- LiAlB₂O₅ (C2/c): r2SCAN rms displacement along one axis at 298 K (Li) 0.131 Å, rms displacement along one axis at 298 K (Al) 0.088 Å, rms displacement along one axis at 298 K (B) 0.096 Å, rms displacement along one axis at 298 K (O) 0.112 Å
- Pd₆Sn₂As (P-62m): r2SCAN phonon energy below which half of the resistivity at 77 K lies 7.0 meV
- MgGeSb₂ (I-42d): r2SCAN+rVV10 isochoric specific heat at 298 K 0.276 J/(g K)
- Dy₂OS₂ (Pnma), at T = 300 K: r2SCAN frequency below which heat is carried (50%) 42 cm-1, frequency below which heat is carried (90%) 126 cm-1
- cubic perovskite CsHgF₃: r2SCAN mean on site force constant (Cs) 30 N/m, mean on site force constant (Hg) 155 N/m, mean on site force constant (F) 50 N/m
- Ag₃AsO₄ (C2/c): r2SCAN nearest neighbours (As–O) 1.70 Å, nearest neighbours (Ag–O) 2.19 Å
- Pr₂O₂S (P-3m1), holes: HSE06 Seebeck coefficient at 900 K (doping 1e+18 per cm³) 739 μV/K, Seebeck coefficient at 900 K (doping 1e+19 per cm³) 541 μV/K, Seebeck coefficient at 900 K (doping 1e+20 per cm³) 344 μV/K, Seebeck coefficient at 900 K (doping 1e+21 per cm³) 154 μV/K
- RhAsP (P2₁/c), n-type carriers: r2SCAN + SOC (remark: The undoped crystal's own electrons and holes change the coefficient by 10 μV/K or more up to 10¹⁹ per cm³ at 600 K and up to 10²⁰ at 900 K, and the second set's often at heavier doping and lower temperature too. Those values, of which some even have their sign reversed, hang on the gap, and on giving electrons and holes the same relaxation time. r2SCAN usually makes a gap too narrow. HSE06 gives these bands a gap of 0.87 eV) Seebeck coefficient at 300 K (doping 1e+18 per cm³) -716 μV/K, Seebeck coefficient at 300 K (doping 1e+19 per cm³) -518 μV/K, Seebeck coefficient at 300 K (doping 1e+20 per cm³) -323 μV/K, Seebeck coefficient at 300 K (doping 1e+21 per cm³) -144 μV/K
- Ag₃(NO₃)₂(N₃) (Cmc2₁), n-type carriers: HSE06 + SOC Seebeck coefficient at 300 K (doping 1e+18 per cm³) -684 μV/K, Seebeck coefficient at 300 K (doping 1e+19 per cm³) -486 μV/K, Seebeck coefficient at 300 K (doping 1e+20 per cm³) -287 μV/K, Seebeck coefficient at 300 K (doping 1e+21 per cm³) -92 μV/K
- BaSb2O6 (P-31m): r2SCAN electronic permittivity 3.24, ionic permittivity 6.08, refractive index 1.80, birefringence 0.132, reflectance below the gap 0.081, electronic polarisability 14.5 Å³ per formula unit
- BaZnMnSe3 (Cmcm), at 300 K: r2SCAN+rVV10 lattice thermal conductivity (a) 1.7 W/(m K), lattice thermal conductivity (b) 1.0 W/(m K), lattice thermal conductivity (c) 0.83 W/(m K)
- chalcopyrite CuInSe₂, at T = 300 K: r2SCAN frequency below which heat is carried (50%) 25 cm-1, frequency below which heat is carried (90%) 65 cm-1
- BaAg₂TiSe₃S (P1), n-type carriers: HSE06 + SOC Seebeck coefficient at 600 K (doping 1e+18 per cm³) -700 μV/K, Seebeck coefficient at 600 K (doping 1e+19 per cm³) -502 μV/K, Seebeck coefficient at 600 K (doping 1e+20 per cm³) -308 μV/K, Seebeck coefficient at 600 K (doping 1e+21 per cm³) -142 μV/K
- Ba2GeO2S2 (P21/m), electrons: HSE06 + SOC Seebeck coefficient at 300 K (doping 1e+18 per cm³) -440 μV/K, Seebeck coefficient at 300 K (doping 1e+19 per cm³) -246 μV/K, Seebeck coefficient at 300 K (doping 1e+20 per cm³) -89 μV/K, Seebeck coefficient at 300 K (doping 1e+21 per cm³) -32 μV/K
- Na₃NiH₅ (Cmcm): r2SCAN highest phonon frequency 1905 cm-1, mean phonon frequency 597 cm-1, Debye temperature of the mean phonon frequency 1145 K, widest phonon gap 451 cm-1, zero point energy 111.0 meV/atom, isochoric specific heat at 298 K 1.07 J/(g K)
- Zn2SeS (P-4m2), holes: HSE06 + SOC highest power factor over relaxation time (300 K) 8.5 ×10¹⁰ W/(m K² s), highest power factor over relaxation time (600 K) 33 ×10¹⁰ W/(m K² s), highest power factor over relaxation time (900 K) 66 ×10¹⁰ W/(m K² s)
- Ag2AlBS4 (I-4), at 300 K: r2SCAN median free path (heat carriers) 5.0 nm, median speed (heat carriers) 1.6 km/s, median lifetime (heat carriers) 4.6 ps
- Sr₂MnGe₂O₇ melilite: r2SCAN+U vibrational free energy (50 K) 62 meV/atom, vibrational free energy (100 K) 60 meV/atom, vibrational free energy (200 K) 47 meV/atom, vibrational free energy (298 K) 26 meV/atom, vibrational free energy (600 K) -75 meV/atom, vibrational free energy (1000 K) -263 meV/atom
- SrAl₂Te₄ (I422): r2SCAN and r2SCAN+rVV10 largest Pockels coefficient 0.11 pm/V, largest n3r 1.97 pm/V, largest n3r over the permittivity along the field 0.20 pm/V
- MnSb₂S₄ (Pnma), at T = 300 K: r2SCAN cubic forces at classical thermal displacements percent of harmonic 19, four phonon percent of heat carrying phonons scattering 9, tunnelling percent of conductivity 16
- AmOI (P4/nmm): r2SCAN+rVV10 mean phonon frequency 178 cm-1, Debye temperature of the mean phonon frequency 341 K, widest phonon gap 114 cm-1, zero point energy 33.0 meV/atom, isochoric specific heat at 298 K 0.178 J/(g K)
- HoAgTe2 (P-421m), holes: HSE06 Seebeck coefficient at 900 K (doping 1e+18 per cm³) 580 μV/K, Seebeck coefficient at 900 K (doping 1e+19 per cm³) 386 μV/K, Seebeck coefficient at 900 K (doping 1e+20 per cm³) 221 μV/K, Seebeck coefficient at 900 K (doping 1e+21 per cm³) 123 μV/K
- orthorhombic CaTiO₃ (Pnma), holes: HSE06 + SOC Seebeck coefficient at 600 K (doping 1e+18 per cm³) 854 μV/K, Seebeck coefficient at 600 K (doping 1e+19 per cm³) 656 μV/K, Seebeck coefficient at 600 K (doping 1e+20 per cm³) 458 μV/K, Seebeck coefficient at 600 K (doping 1e+21 per cm³) 270 μV/K
- CsTeF5 (Pnma), electrons: r2SCAN + SOC Seebeck coefficient at 600 K (doping 1e+18 per cm³) -600 μV/K, Seebeck coefficient at 600 K (doping 1e+19 per cm³) -402 μV/K, Seebeck coefficient at 600 K (doping 1e+20 per cm³) -213 μV/K, Seebeck coefficient at 600 K (doping 1e+21 per cm³) -62 μV/K